Calculated properties

GGA-PBEsol gives GeZrN2 (P4/mmm, No. 123) an elastic stiffness constant C13 of 108.9 GPa, an elastic stiffness constant C33 of 369.3 GPa, an elastic stiffness constant C44 of 46.72 GPa, an isotropic Poisson ratio (VRH) of 0.318, a polycrystalline P-wave velocity of 6.768 km s⁻¹ and a polycrystalline shear wave velocity of 3.499 km s⁻¹.
GGA-PBE gives Al3BN4 (Pm) (at 6 GPa) a unit-cell edge length a of 4.765 Å, a lattice parameter b of 2.977 Å, a lattice parameter c of 5.184 Å, a mass per unit volume of 3.338 g/cm^3, an average nearest-neighbor distance of 1.727 Å and a minimum distance from Al to its nearest neighbors of 1.828 Å.
PET-OMat-S (machine-learned potential) predicts that antiperovskite Co3SnC (-2.4% (001) biaxial strain) has a mean atomic volume of 11 Å³/atom.
r²SCAN gives L12 Au3Ni (Pm-3m, No. 221) (under 6 GPa pressure) (remark: doubtful) a DOS within ~0.2 eV of EF of 0.542 states/eV per atom.